DFT results

Compound  Symmetry  System  Theory  Remark  Result
c-BN  -  missing B atom paired with Si replacing B, charge -1, spin 1/2, about Cs symmetry, nucleus: N with 3 B at 1.47 to 1.48 Å, 2.8 Å from the atom with the most spin, mean of 2 alike  PBEsol on HSE06 geometries  -  a_iso(¹⁴N) 7.87 MHz; nitrogen-14 anisotropic hyperfine parameter (A∥ − a)/2 4.62 MHz; ¹⁴N nuclear quadrupole coupling constant -2.38 MHz; spin density integrated over the atom's Voronoi cell 0.090 electrons
w-AlN  -  missing Al atom paired with Ga replacing Al, charge -2, spin 1/2, about Cs symmetry, nucleus: N with 3 Al at 1.79 to 1.80 Å, 3.49 Å from the atom with the most spin  r2SCAN on HSE06 geometries  rough, as it's sensitive to the k-mesh; in a test radical the isotropic part was over 25% off the all-electron value  a_iso(¹⁴N) 1.69 MHz; nitrogen-14 anisotropic hyperfine parameter (A∥ − a)/2 1.60 MHz
wurtzite GaN  P63mc  As on N's site next to Fe on Ga's site, charge 0, spin 5/2, about C3v symmetry, nucleus: N with 3 Ga at 1.94 Å and 1 Fe at 1.95 Å, 1.95 Å from the atom with the most spin, mean of 3 alike  r2SCAN on HSE06 geometries  in a test radical the isotropic part was over 25% off the all-electron value  a_iso(¹⁴N) 5.54 MHz; nitrogen-14 anisotropic hyperfine parameter (A∥ − a)/2 0.95 MHz